{"compound": "IrUSi", "space_group": "Pnma", "method": "r2SCAN meta-GGA", "plasma frequency [eV]": 0.96, "rms Fermi velocity [×10⁵ m/s]": 1.22, "resistivity times mean free path [×10⁻¹⁶ Ω m²]": 69.9, "lowest plasma frequency [eV]": 0.74, "highest plasma frequency [eV]": 1.14, "resistivity times mean free path along best axis [×10⁻¹⁶ Ω m²]": 46.3}
{"compound": "Rh₃YGe₂", "space_group": "P6/mmm", "method": "r2SCAN meta-GGA", "plasma frequency [eV]": 5.00, "rms Fermi velocity [×10⁵ m/s]": 8.15, "resistivity times mean free path [×10⁻¹⁶ Ω m²]": 17.3, "lowest plasma frequency [eV]": 2.68, "highest plasma frequency [eV]": 7.79, "resistivity times mean free path along best axis [×10⁻¹⁶ Ω m²]": 7.73}
{"compound": "Ru₂Mo₃N", "space_group": "P4₁32", "method": "r2SCAN meta-GGA", "plasma frequency [eV]": 2.25, "rms Fermi velocity [×10⁵ m/s]": 1.68, "resistivity times mean free path [×10⁻¹⁶ Ω m²]": 17.3}
{"compound": "AlHf₂ScC", "space_group": "P4/mmm", "method": "r2SCAN meta-GGA", "plasma frequency [eV]": 3.95, "rms Fermi velocity [×10⁵ m/s]": 5.10, "resistivity times mean free path [×10⁻¹⁶ Ω m²]": 16.2, "lowest plasma frequency [eV]": 3.90, "highest plasma frequency [eV]": 4.04, "resistivity times mean free path along best axis [×10⁻¹⁶ Ω m²]": 15.6}
{"compound": "Nb₂TaGa₂S₆", "space_group": "R32", "method": "r²SCAN+rVV10", "plasma frequency [eV]": 2.24, "rms Fermi velocity [×10⁵ m/s]": 3.99, "resistivity times mean free path [×10⁻¹⁶ Ω m²]": 40.4, "lowest plasma frequency [eV]": 0.41, "highest plasma frequency [eV]": 2.73, "resistivity times mean free path along best axis [×10⁻¹⁶ Ω m²]": 27.3}
{"compound": "Al₃CuNi₂Zr₃", "space_group": "P6̄2m", "method": "r2SCAN meta-GGA", "plasma frequency [eV]": 2.76, "rms Fermi velocity [×10⁵ m/s]": 3.14, "resistivity times mean free path [×10⁻¹⁶ Ω m²]": 22.7, "lowest plasma frequency [eV]": 1.44, "highest plasma frequency [eV]": 4.33, "resistivity times mean free path along best axis [×10⁻¹⁶ Ω m²]": 9.96}
{"compound": "Pd3AgHg2", "space_group": "Cmmm", "method": "r2SCAN meta-GGA", "plasma frequency [eV]": 6.10, "rms Fermi velocity [×10⁵ m/s]": 10.3, "resistivity times mean free path [×10⁻¹⁶ Ω m²]": 14.2, "lowest plasma frequency [eV]": 5.48, "highest plasma frequency [eV]": 7.17, "resistivity times mean free path along best axis [×10⁻¹⁶ Ω m²]": 10.6}
{"compound": "Ga₄AuAg₃Ca₂", "space_group": "P4̄m2", "method": "r2SCAN meta-GGA", "plasma frequency [eV]": 5.79, "rms Fermi velocity [×10⁵ m/s]": 7.82, "resistivity times mean free path [×10⁻¹⁶ Ω m²]": 12.0, "lowest plasma frequency [eV]": 4.14, "highest plasma frequency [eV]": 6.46, "resistivity times mean free path along best axis [×10⁻¹⁶ Ω m²]": 9.61}
{"compound": "Ba2ZnTaO6", "space_group": "Fm-3m", "method": "r2SCAN meta-GGA", "plasma frequency [eV]": 2.36, "rms Fermi velocity [×10⁵ m/s]": 2.41, "resistivity times mean free path [×10⁻¹⁶ Ω m²]": 24.9, "spin polarisation of current [%]": -99}
{"compound": "EuAg5In", "space_group": "Pnma", "method": "r2SCAN meta-GGA", "plasma frequency [eV]": 3.10, "rms Fermi velocity [×10⁵ m/s]": 4.37, "resistivity times mean free path [×10⁻¹⁶ Ω m²]": 24.6, "lowest plasma frequency [eV]": 2.61, "highest plasma frequency [eV]": 3.45, "resistivity times mean free path along best axis [×10⁻¹⁶ Ω m²]": 20.9}
{"compound": "WV₃Hf₂", "space_group": "R3̄m", "method": "r2SCAN meta-GGA", "plasma frequency [eV]": 3.50, "rms Fermi velocity [×10⁵ m/s]": 2.31, "resistivity times mean free path [×10⁻¹⁶ Ω m²]": 9.84, "lowest plasma frequency [eV]": 3.39, "highest plasma frequency [eV]": 3.72, "resistivity times mean free path along best axis [×10⁻¹⁶ Ω m²]": 8.41}
{"compound": "RuNiFeGe", "space_group": "F4̄3m", "method": "r2SCAN meta-GGA", "plasma frequency [eV]": 5.01, "rms Fermi velocity [×10⁵ m/s]": 3.21, "resistivity times mean free path [×10⁻¹⁶ Ω m²]": 8.73, "spin polarisation of current [%]": 67}
{"compound": "WNiRhIr", "space_group": "I-4m2", "method": "r2SCAN meta-GGA", "plasma frequency [eV]": 4.80, "rms Fermi velocity [×10⁵ m/s]": 3.83, "resistivity times mean free path [×10⁻¹⁶ Ω m²]": 9.60, "lowest plasma frequency [eV]": 4.57, "highest plasma frequency [eV]": 5.22, "resistivity times mean free path along best axis [×10⁻¹⁶ Ω m²]": 7.46}
{"compound": "Au₂Ir₂Mg₇", "space_group": "P1̄", "method": "r2SCAN meta-GGA", "plasma frequency [eV]": 3.92, "rms Fermi velocity [×10⁵ m/s]": 5.25, "resistivity times mean free path [×10⁻¹⁶ Ω m²]": 18.4, "lowest plasma frequency [eV]": 3.67, "highest plasma frequency [eV]": 4.26, "resistivity times mean free path along best axis [×10⁻¹⁶ Ω m²]": 15.1}
{"compound": "Sn₅InY₈", "space_group": "I4̄", "method": "r2SCAN meta-GGA", "plasma frequency [eV]": 1.71, "rms Fermi velocity [×10⁵ m/s]": 2.26, "resistivity times mean free path [×10⁻¹⁶ Ω m²]": 50.5, "lowest plasma frequency [eV]": 1.59, "highest plasma frequency [eV]": 1.77, "resistivity times mean free path along best axis [×10⁻¹⁶ Ω m²]": 49.1}
{"compound": "Mn₃Ta", "space_group": "P3m1", "method": "r2SCAN meta-GGA", "plasma frequency [eV]": 1.27, "rms Fermi velocity [×10⁵ m/s]": 1.24, "resistivity times mean free path [×10⁻¹⁶ Ω m²]": 42.1, "lowest plasma frequency [eV]": 1.15, "highest plasma frequency [eV]": 1.49, "resistivity times mean free path along best axis [×10⁻¹⁶ Ω m²]": 32.7}
{"compound": "SnAl₂Pt₉", "space_group": "P4/mmm", "method": "r2SCAN meta-GGA", "plasma frequency [eV]": 2.89, "rms Fermi velocity [×10⁵ m/s]": 2.96, "resistivity times mean free path [×10⁻¹⁶ Ω m²]": 19.0, "lowest plasma frequency [eV]": 2.11, "highest plasma frequency [eV]": 3.21, "resistivity times mean free path along best axis [×10⁻¹⁶ Ω m²]": 15.9}
{"compound": "Zr₂MgSc₉", "space_group": "P4/mmm", "method": "r2SCAN meta-GGA", "plasma frequency [eV]": 1.95, "rms Fermi velocity [×10⁵ m/s]": 1.79, "resistivity times mean free path [×10⁻¹⁶ Ω m²]": 25.5, "lowest plasma frequency [eV]": 1.62, "highest plasma frequency [eV]": 2.10, "resistivity times mean free path along best axis [×10⁻¹⁶ Ω m²]": 22.9}
{"compound": "Ag₄Cu₂Ca₃", "space_group": "C2/m", "method": "r2SCAN meta-GGA", "plasma frequency [eV]": 4.88, "rms Fermi velocity [×10⁵ m/s]": 7.59, "resistivity times mean free path [×10⁻¹⁶ Ω m²]": 16.4, "lowest plasma frequency [eV]": 3.78, "highest plasma frequency [eV]": 5.38, "resistivity times mean free path along best axis [×10⁻¹⁶ Ω m²]": 13.7}
{"compound": "Bi₃Pd₄Sr₂", "space_group": "Cmce", "method": "r2SCAN meta-GGA", "plasma frequency [eV]": 3.02, "rms Fermi velocity [×10⁵ m/s]": 5.07, "resistivity times mean free path [×10⁻¹⁶ Ω m²]": 29.7, "lowest plasma frequency [eV]": 2.97, "highest plasma frequency [eV]": 3.05, "resistivity times mean free path along best axis [×10⁻¹⁶ Ω m²]": 27.9}
{"compound": "SrSn8", "space_group": "I4/mmm", "method": "r2SCAN meta-GGA", "plasma frequency [eV]": 5.53, "rms Fermi velocity [×10⁵ m/s]": 7.55, "resistivity times mean free path [×10⁻¹⁶ Ω m²]": 13.3, "lowest plasma frequency [eV]": 5.00, "highest plasma frequency [eV]": 6.47, "resistivity times mean free path along best axis [×10⁻¹⁶ Ω m²]": 10.3}
{"compound": "ZnY₈Te₄S₃", "space_group": "R3̄m", "method": "r²SCAN+rVV10", "plasma frequency [eV]": 2.46, "rms Fermi velocity [×10⁵ m/s]": 3.06, "resistivity times mean free path [×10⁻¹⁶ Ω m²]": 28.4, "lowest plasma frequency [eV]": 1.97, "highest plasma frequency [eV]": 2.67, "resistivity times mean free path along best axis [×10⁻¹⁶ Ω m²]": 24.3}
{"compound": "Hf2RhIn", "space_group": "P4/mmm", "method": "r2SCAN meta-GGA", "plasma frequency [eV]": 3.65, "rms Fermi velocity [×10⁵ m/s]": 3.92, "resistivity times mean free path [×10⁻¹⁶ Ω m²]": 15.4, "lowest plasma frequency [eV]": 3.58, "highest plasma frequency [eV]": 3.81, "resistivity times mean free path along best axis [×10⁻¹⁶ Ω m²]": 15.2}
{"compound": "GaRuSc", "space_group": "P6̄2m", "method": "r2SCAN meta-GGA", "plasma frequency [eV]": 2.97, "rms Fermi velocity [×10⁵ m/s]": 2.93, "resistivity times mean free path [×10⁻¹⁶ Ω m²]": 18.1, "lowest plasma frequency [eV]": 2.91, "highest plasma frequency [eV]": 3.09, "resistivity times mean free path along best axis [×10⁻¹⁶ Ω m²]": 14.8}
{"compound": "Bi₄Ni₅Mg₄", "space_group": "R3m", "method": "r2SCAN meta-GGA", "plasma frequency [eV]": 3.98, "rms Fermi velocity [×10⁵ m/s]": 4.90, "resistivity times mean free path [×10⁻¹⁶ Ω m²]": 16.0, "lowest plasma frequency [eV]": 3.06, "highest plasma frequency [eV]": 4.36, "resistivity times mean free path along best axis [×10⁻¹⁶ Ω m²]": 13.3}
{"compound": "Sc4Co2Ga5", "space_group": "P2/m", "method": "r2SCAN meta-GGA", "plasma frequency [eV]": 3.81, "rms Fermi velocity [×10⁵ m/s]": 4.34, "resistivity times mean free path [×10⁻¹⁶ Ω m²]": 16.5, "lowest plasma frequency [eV]": 2.72, "highest plasma frequency [eV]": 5.15, "resistivity times mean free path along best axis [×10⁻¹⁶ Ω m²]": 9.48}
{"compound": "Ti4ZnGeC2", "space_group": "P-6m2", "method": "r2SCAN meta-GGA", "plasma frequency [eV]": 3.52, "rms Fermi velocity [×10⁵ m/s]": 4.14, "resistivity times mean free path [×10⁻¹⁶ Ω m²]": 17.6, "lowest plasma frequency [eV]": 1.55, "highest plasma frequency [eV]": 4.17, "resistivity times mean free path along best axis [×10⁻¹⁶ Ω m²]": 13.0}
{"compound": "Ir2CuGa2", "space_group": "P4/mbm", "method": "r2SCAN meta-GGA", "plasma frequency [eV]": 4.34, "rms Fermi velocity [×10⁵ m/s]": 6.00, "resistivity times mean free path [×10⁻¹⁶ Ω m²]": 16.7, "lowest plasma frequency [eV]": 4.21, "highest plasma frequency [eV]": 4.40, "resistivity times mean free path along best axis [×10⁻¹⁶ Ω m²]": 16.5}
{"compound": "Zn₄Cu₈Sc", "space_group": "I4/mmm", "method": "r2SCAN meta-GGA", "plasma frequency [eV]": 5.73, "rms Fermi velocity [×10⁵ m/s]": 6.68, "resistivity times mean free path [×10⁻¹⁶ Ω m²]": 10.6, "lowest plasma frequency [eV]": 5.25, "highest plasma frequency [eV]": 5.95, "resistivity times mean free path along best axis [×10⁻¹⁶ Ω m²]": 9.84}
{"compound": "Zn₄CuPt₃Sr₂", "space_group": "P4̄m2", "method": "r2SCAN meta-GGA", "plasma frequency [eV]": 4.18, "rms Fermi velocity [×10⁵ m/s]": 6.09, "resistivity times mean free path [×10⁻¹⁶ Ω m²]": 18.8, "lowest plasma frequency [eV]": 3.47, "highest plasma frequency [eV]": 4.50, "resistivity times mean free path along best axis [×10⁻¹⁶ Ω m²]": 16.3}
{"compound": "InCuPtNi", "space_group": "F4̄3m", "method": "r2SCAN meta-GGA", "plasma frequency [eV]": 6.32, "rms Fermi velocity [×10⁵ m/s]": 6.47, "resistivity times mean free path [×10⁻¹⁶ Ω m²]": 8.46}
{"compound": "Ir₅ScP", "space_group": "P4/mmm", "method": "r2SCAN meta-GGA", "plasma frequency [eV]": 5.01, "rms Fermi velocity [×10⁵ m/s]": 4.62, "resistivity times mean free path [×10⁻¹⁶ Ω m²]": 10.1, "lowest plasma frequency [eV]": 4.65, "highest plasma frequency [eV]": 5.18, "resistivity times mean free path along best axis [×10⁻¹⁶ Ω m²]": 10.1}